First-principles data

crystal & space group & case & functional & remark & result \\
\hline
NbSn2 (001) surface & I4/mmm & film 13.9 angstroms in thickness & GGA-PBEsol & - & near-Fermi-level density of states (DOS, window half-width ≈ 0.2 eV) 0.534 states/eV per atom \\
Bi2Si3O8Br & P1 & middle pair & r²SCAN & doubtful: the cells may be in different spin or electronic states, so their differences needn't come from the stated change & pairwise interaction energy ΔE_int (positive = repulsive) -4.384 eV \\
MgPbSSe (11-20) surface & P-6m2 & film 6.0 angstroms in thickness & DFT-LDA & doubtful: it includes the strain energy of another functional's geometry & specific surface energy 0.77 J/m² \\
TiTaO4 & P2/c & - & r²SCAN & - & closest atom–atom distance 1.901 Å \\